Within LDA, the (100) surface of V7Sn [I4/mmm] (8.5 Å film) is found to have a density of states within about 0.2 eV of the Fermi level of 1.421 states/eV per atom.
Within r2SCAN, ordered Mg2PtIn0.5Al0.5(11-20) [P-6m2] (4.5 Å thin film) is found to have a density of states within about 0.2 eV of the Fermi level of 0.603 states/eV per atom.